DFT results

Cu3AsSSe3 (space group Cm) was studied in PBEsol, where its lattice parameter a equals 7.700 Å, its lattice constant b equals 7.751 Å, its lattice parameter c equals 6.629 Å, its density equals 5.488 g cm⁻³, its average nearest-neighbour interatomic distance equals 2.295 Å and its ∠(a, c) of the conventional cell equals 125.1 degrees.
Within r2SCAN, BaZn2Bi2 (space group I4/mmm) (+1% uniaxial deformation along [110]) is found to have a lattice parameter a of 5.075 Å, a lattice parameter c of 11.02 Å, a density of 8.031 g cm⁻³, an average nearest-neighbour interatomic distance of 2.910 Å, a shortest center-to-vertex distance in the Bi coordination polyhedron of 2.966 Å and a longest Bi bond length in the first coordination shell of 2.966 Å.
Mn8Cr (space group I4/mmm) was studied in PBEsol, where its lattice parameter a equals 8.289 Å, its lattice parameter c equals 2.765 Å, its density equals 8.590 g cm⁻³ and its average nearest-neighbour interatomic distance equals 2.379 Å.
germanium(IV) fluoride (space group C2/c) was studied in HSE06+D3, where its lattice parameter a equals 9.187 Å, its lattice constant b equals 4.478 Å, its lattice parameter c equals 8.562 Å, its density equals 3.147 g cm⁻³, its average nearest-neighbour interatomic distance equals 1.690 Å and its ∠(a, c) of the conventional cell equals 117.1 degrees. In the lab, GeF4 (I-43m) shows a density of 3.148 g/cm³ (solid).